{"formula": "NH2/H-terminated Si(100)-(2×1) (one of each per dimer, all NH2 on one side of the row)", "case": "etch step (*Si)2(*SiH)Si(NH2) + HF(g) + HF(g) → (*Si)2SiF(NH2) + *SiH2 + HF(g) (HF breaking the Si-Si dimer bond, with a second HF as the proton's relay), periodic slab with a lateral area of 1.18 nm²", "xc": "RPBE//r2SCAN+rVV10", "remark": "r2SCAN+rVV10 missed its lab check on barriers; a higher saddle may lie on the way; the relay never takes the proton", "ΔE‡ relative to the adsorbed reactants [eV]": 1.79, "transition-state energy minus the sum of the isolated reactant energies [eV]": 0.85, "activation energy E_a of the reverse reaction from an intermediate [eV]": 1.81}
{"formula": "fluorinated α-phase Al2O3(0001) with 15.3 F per square nanometre", "case": "ligand transfer F* + AlCl(CH3)2 → CH3* + AlFCl(CH3), which hands CH3 to a top Al atom (originally bonded to 3 O and 3 F; already with 1 CH3 in place of as many F), lateral cell area of 1.37 nm²", "xc": "HSE06-D3(BJ)//r2SCAN+rVV10", "remark": "r2SCAN+rVV10 missed its lab check on barriers; a lower path may exist; a surface atom is also pulled from its site; other bonds change too", "intrinsic barrier from the adsorbed state [eV]": 1.90, "relative energy of the transition state, with the separated reactants as zero [eV]": 1.33, "activation energy of the reverse reaction, measured from the adsorbed products [eV]": 0.93}
{"formula": "F-covered α-cristobalite SiO2(101), 4.9 F per nm²", "case": "ligand transfer F* + Ga(NMe2)3 → NMe2* + GaF(NMe2)2, which hands NMe2 to a top Si atom (originally bonded to 3 O and 1 F), lateral cell area of 1.63 nm²", "xc": "rev-vdW-DF2//r2SCAN+rVV10", "remark": "r2SCAN+rVV10 missed its lab check on barriers; a lower path may exist", "intrinsic barrier from the adsorbed state [eV]": 0.35, "relative energy of the transition state, with the separated reactants as zero [eV]": -0.14, "activation energy of the reverse reaction, measured from the adsorbed products [eV]": 0.48, "overall activation barrier including product desorption (maximum energy increase from any state to a subsequent one) [eV]": 0.54}
{"formula": "otherwise H-passivated Ge(110) surface", "case": "reaction SiH2CH3* → SiH* + CH4(g) (elimination from an adsorbed fragment; the group's CH3 leaves with one of its own H atoms) at two bonded surface atoms (Ge-SiH2CH3 and Ge-H), 1.36 nm² slab cell", "xc": "RPBE//r2SCAN+rVV10", "remark": "not checked against measurements", "ΔE‡ (largest minimum-to-saddle-point energy rise) [eV]": 2.63}
{"formula": "β-phase Si3N4 (0001) surface functionalized with chlorine at 6.0 atoms/nm² and NH at 6.0 groups/nm²", "case": "etch step (*N)2(*NH)SiCl + HF(g) + NH3(g) → (*N)2SiClF + *NH2 + NH3(g) (HF breaking the Si-N back bond (to *NH), with NH3 as the proton's relay), periodic slab with a lateral area of 1.50 nm²", "xc": "HSE06-D3(BJ)//r2SCAN+rVV10 with a CCSD(T) cluster correction", "remark": "r2SCAN+rVV10 missed its lab check on barriers; other bonds change too; the path runs on past a lower adduct; the saddle may be that of another motion", "E_TS − E_intermediate [eV]": 2.63, "transition-state energy minus the sum of the isolated reactant energies [eV]": 1.33, "activation energy E_a of the reverse reaction from an intermediate [eV]": 1.56, "overall E_a (max. rise from any state to a later one, incl. desorption) [eV]": 2.80}